First-principles data

At the HSE06 on r2SCAN geometries level, an O atom (bonded to 2 In and 1 Ga; to 3 In and 1 Zn without the defect; 2.13 Å from the defect) at an O vacancy (charge +2; the missing O was bonded to 3 In and 1 Ga; nearest metals In at 1.7 Å, Ga at 2.5 Å, In at 2.5 Å, In at 2.6 Å and Zn at 3.0 Å) in a-InGaZnO4 at a low density of 5.53 g/cm³ (remark: such values missed their lab check; a learned potential made the glass; includes a lasting rearrangement of the glass) shows a ¹⁷O C_Q of 2.20 MHz.
According to LAK on r2SCAN geometries, an O atom (bonded to 1 In, 1 Ga and 2 Zn; 2.84 Å from the defect) at an O vacancy holding one H (charge -1; as H on metal; the missing O was bonded to 1 In, 1 Ga and 2 Zn; nearest metals Zn at 1.9 Å, Ga at 1.9 Å, In at 2.2 Å, Zn at 2.3 Å and Zn at 3.4 Å) in amorphous oxide with a metal composition of In:Ga:Zn = 5:1:6 (remark: such values missed their lab check; a learned potential made the glass; it may ionize in a larger cell; metals trap two of the electrons, and in HSE06 such forms are almost never as stable as charge +1) has a ¹⁷O C_Q of 3.96 MHz.
At the r2SCAN meta-GGA level, an O atom (bonded to 3 In and 1 Zn; 3.21 Å from the defect) at an O vacancy holding one H (charge +1; as H on metal; the missing O was bonded to 3 In and 1 Zn; nearest metals Zn at 1.9 Å, In at 2.2 Å, In at 2.4 Å, In at 2.6 Å and In at 3.5 Å) in amorphous oxide with a metal composition of In:Ga:Zn = 2:1:1 (remark: such values missed their lab check; a learned potential made the glass; the sign means little, as η is near 1) shows a ¹⁷O C_Q of -2.41 MHz and an asymmetry η_Q of the quadrupole coupling tensor of 0.99.
At the LAK on r2SCAN geometries level, an O atom (bonded to 3 In; 3.33 Å from the defect) at an O vacancy holding one H (charge +1; as H on metal; the missing O was bonded to 3 In; nearest metals In at 1.8 Å, In at 2.2 Å, In at 2.3 Å, In at 3.2 Å and In at 3.6 Å) in amorphous oxide with a metal composition of In:Ga:Zn = 10:1:1 (remark: such values missed their lab check; a learned potential made the glass) shows a ¹⁷O C_Q of 4.31 MHz.
At the r2SCAN meta-GGA level, an O atom (bonded to 2 Ga and 1 Zn at 1.82 to 1.96 Å) in amorphous In-Ga-Zn oxide (In:Ga:Zn = 1:3:2) (defect-free, quenched sample 7) (remark: such values missed their lab check; a learned potential made the glass) shows a ¹⁷O C_Q of 5.78 MHz and an asymmetry η_Q of the quadrupole coupling tensor of 0.65.
At the HSE06 on r2SCAN geometries level, an O atom (bonded to 1 In and 2 Zn; to 1 In and 3 Zn without the defect; 3.04 Å from the defect) at an O vacancy holding two H (charge 0; as two H on metals; the missing O was bonded to 3 In and 1 Zn; nearest metals In at 2.1 Å, Zn at 2.1 Å, In at 2.2 Å, In at 2.6 Å and Zn at 2.9 Å) in amorphous InZnO_x (In/Zn = 1/3) (remark: such values missed their lab check; a learned potential made the glass) shows a ¹⁷O C_Q of 5.04 MHz.
At the LAK on r2SCAN geometries level, an O atom (bonded to 2 In and 2 Zn at 2.00 to 2.40 Å) in amorphous In-Ga-Zn oxide (In:Ga:Zn = 1:1:2) (defect-free, quenched sample 2) (remark: such values missed their lab check; a learned potential made the glass) shows a ¹⁷O C_Q of -1.94 MHz.
At the HSE06 on r2SCAN geometries level, an O atom (bonded to 1 In and 2 Ga; 3.35 Å from the defect) at interstitial H (charge +1; as a hydroxyl; nearest metals In at 2.7 Å, In at 2.7 Å, In at 2.7 Å, Ga at 3.0 Å and In at 3.3 Å) in amorphous In-Ga oxide (In:Ga = 1:1) (remark: such values missed their lab check; a learned potential made the glass) shows a ¹⁷O C_Q of 4.90 MHz.